Task: estimate the AM05 result for substitutional selenium on the bromine site in C2NH8Br (#11) (on 1 of 4 sublattice sites).
Answer: net magnetic moment of the simulation cell (spin only) 0.999 μB and highest spin magnetic moment among all atomic sites 0.502 μB